DFT results

r2SCAN+rVV10 gives FeRh(100) on Cu(111), lattice match 3 an interface separation energy of 3.59 J m⁻², a d_min (film–substrate) of 2.47 Å and a ΔΦ (FeRh relative to Cu) of -0.621 eV. r2SCAN+rVV10 gives AcOBr(001) on AlInAs2(001) [zincblende (100)] an interface separation energy of 0.404 J m⁻², a d_min (film–substrate) of 3.09 Å and an interface dipole of -0.179 eV.